triclinic Pd1 Pt1 S8 Sn2 (P1̄) was studied in LDA (remark: doubtful: the gap is so narrow that the bands may be inverted), where its hole mass (harmonic mean over directions) equals 0.332 m_e.
monoclinic Cl1 Cu1 In2 Se3 (Cm) was studied in TM (remark: doubtful), where its hole mass (harmonic mean over directions) equals 1.108 m_e.
monoclinic Ge3 Se4 Sn2 Te1 (Cm) was studied in r²SCAN+SOC (remark: doubtful), where its hole mass (harmonic mean over directions) equals 0.316 m_e.
A 2D sheet of In2 S1 Se1 was studied in vdW-DF-C09 (remark: doubtful), where its hole mass (harmonic mean over directions) equals 4.359 m_e.
Within r2SCAN, monoclinic Cd2 Mg2 Se1 Te3 (C2) is found to have a hole mass (harmonic mean over directions) of 0.371 m_e, a shear modulus (Hill average) of 14.37 GPa, a Young's modulus (Hill average) of 38.63 GPa, an energy of mixing from MgCdSe2 and MgCdTe2 in the I-42d structure of 7.956 meV/atom, a Poisson's ratio (Hill average) of 0.344 and a longitudinal speed of sound in a polycrystal of 3.593 km/s.
Within HSE06, Zn4As7P (P1) is found to have a hole mass (harmonic mean over directions) of 0.458 m_e and a median energy of the optical transitions of 4.638 eV.
monoclinic Pb4 S2 Se1 Te1 (C2/m) was studied in r2SCAN (remark: doubtful), where its hole mass (harmonic mean over directions) equals 0.144 m_e.
Within r²SCAN+rVV10, rhombohedral Bi2 Ge1 S4 (R3̄m) (remark: doubtful) is found to have a hole mass (harmonic mean over directions) of 0.425 m_e.
Within MS1, monoclinic Ba2 Ca7 Se3 Te6 (Cm) is found to have a hole mass (harmonic mean over directions) of 0.431 m_e.
Within HLE16, orthorhombic Bi1 I1 O2 Ra1 (Cmcm) is found to have a hole mass (harmonic mean over directions) of 4.085 m_e.
Within MS-B86bl, monoclinic As1 In2 Mg4 N8 P1 (Pm) (remark: doubtful) is found to have a hole mass (harmonic mean over directions) of 1.534 m_e.
Within rVV10, a 2D sheet of monoclinic antimony(III) sulfide (Sb₂S₃) (P2₁/m) (layer number N = 1) is found to have a hole mass (harmonic mean over directions) of 0.188 m_e.
Within HSE06, orthorhombic Al1 As4 Ga3 (Fmm2) is found to have a hole mass (harmonic mean over directions) of 0.166 m_e.
SnGe2SiSe7S (P1) was studied in PBEsol, where its hole mass (harmonic mean over directions) equals 0.453 m_e, its shear modulus (Hill average) equals 10.94 GPa, its Young's modulus (Hill average) equals 27.23 GPa, its highest zone-centre vibration of the computed cell equals 501.5 cm⁻¹, its energy of mixing from SnGe2SiSe8 and SnGe2SiS8 in the P2 structure equals -2.273 meV/atom and its Poisson's ratio (Hill average) equals 0.244.
Within LDA, trigonal Al4 As1 P3 (P3m1) is found to have a hole mass (harmonic mean over directions) of 0.359 m_e.
tetragonal Cd1 Cs2 Ge1 Te4 (I4̄2m) was studied in WC, where its hole mass (harmonic mean over directions) equals 0.505 m_e.
Within LDA, a 2D sheet of monoclinic Br6 Ca1 Pb2 (C2/m) (2L) is found to have a hole mass (harmonic mean over directions) of 1.944 m_e.
A 2D sheet of monoclinic Bi1 H1 O6 Se2 (Cc) (3L) was studied in rVV10 (remark: doubtful), where its hole mass (harmonic mean over directions) equals 2.852 m_e.
Within vdW-DF-cx, diindium pentatelluride(II) is found to have a hole mass (harmonic mean over directions) of 0.659 m_e.
Within r2SCAN, orthorhombic Al4 Ga4 In4 N1 P11 (Fmm2) is found to have a hole mass (harmonic mean over directions) of 0.307 m_e and an energy of mixing from InGaAlN3 and InGaAlP3 in the Pmm2 structure of 43.36 meV/atom.
KRb3Al4As4O2 (P1) was studied in r2SCAN (remark: doubtful), where its hole mass (harmonic mean over directions) equals 0.485 m_e.
Within r2SCAN, MgPb2SSe2 (P3m1) is found to have a hole mass (harmonic mean over directions) of 0.234 m_e.
monoclinic As3 Be2 P1 Si2 (C2) was studied in r2SCAN, where its hole mass (harmonic mean over directions) equals 0.248 m_e, its shear modulus (Hill average) equals 66.91 GPa, its Young's modulus (Hill average) equals 160.0 GPa, its energy of mixing from BeSiP2 and BeSiAs2 in the I-42d structure equals 3.888 meV/atom, its Poisson's ratio (Hill average) equals 0.196 and its longitudinal speed of sound in a polycrystal equals 6.882 km/s.
orthorhombic Br1 I1 S2 Sc2 (Pmm2) was studied in TASK, where its hole mass (harmonic mean over directions) equals 0.554 m_e.